| compound | symmetry | system | functional | remark | ω_max(Γ) [cm^-1] |
|---|---|---|---|---|---|
| GaB₂P₃ | #156 | +0.8% biaxial strain in the (0001) plane | r²SCAN | without LO-TO splitting | 766 |